DFT results

PBEsol gives cubic TaAlPb₂O₆ (space group Fm3̄m) a lowest optical phonon at the zone centre (negative if imaginary) of 30.71 cm⁻¹, a mean electronic relative permittivity of 6.569, a long-wavelength refractive index (mean over directions) of 2.563 and a birefringence (extraordinary less ordinary index) of 0.000.